Task: estimate the r2SCAN+rVV10 result for ZnAu2GeTe4 [I-42m, No. 121] (remark: has imaginary modes; without LO-TO splitting).
Answer: highest zone-center phonon 213 cm⁻¹

Q: What does r2SCAN give for CuAuAl2O4 [P-6m2] (remark: without LO-TO splitting)?
A: The highest zone-center phonon is 830 cm⁻¹.